crystal & space group & case & theory & average lattice thermal conductivity at 300 K from the Boltzmann transport equation with a machine-learned potential [W/(m·K)] & highest principal lattice thermal conductivity at 300 K from the Peierls–Boltzmann equation with a machine-learned force field [W/(m·K)] & phonon thermal conductivity κ$_{ph}$ in the direction where it is lowest, from the Boltzmann equation with an ML potential at 300 K [W/(m·K)] & lattice thermal conductivity anisotropy ratio κ$_{max}$/κ$_{min}$ at 300 K (BTE, machine-learned potential) & average isotopically pure lattice thermal conductivity at 300 K (BTE, machine-learning potential) [W/(m·K)] & avg. phonon linewidth/frequency (300 K, BTE, ML potential) [%] \\
\hline
orthorhombic ZrSnO$_{4}$ & Pmma & temperature: 300, grain: 20 & Boltzmann equation in PET-MAD, on a structure that the potential relaxed and DFT didn't & 18.74 & 24.14 & 13.55 & 1.78 & 19.25 & 1.42 \\
tetragonal copper bismuth oxide & P4/ncc & temperature: 300 & Boltzmann equation in PET-MAD, on a structure that the potential relaxed and DFT didn't & 3.48 & 3.73 & 3.35 & 1.11 & 3.48 & 3.20 \\
HfB4O8 & P-31m & temperature: 300 & Boltzmann equation in PET-MAD, on a structure that the potential relaxed and DFT didn't & 14.27 & 14.74 & 14.04 & 1.05 & 14.52 & 1.02 \\
monoclinic KLa$_{2}$Ga$_{3}$GeAs$_{4}$O$_{2}$ & P2$_{1}$/m & temperature: 300 & Boltzmann equation in PET-MAD, on a structure that the potential relaxed and DFT didn't & 4.91 & 6.66 & 2.20 & 3.03 & 4.95 & 1.26 \\